Simulation summary

We ran r2SCAN+rVV10 on Cd1 Hg2 Se5 Zn2 (Cm, No. 8) and found that its calculated widest gap near the Fermi level is 0.257 eV and its calculated gap between filled and empty levels is 0.257 eV.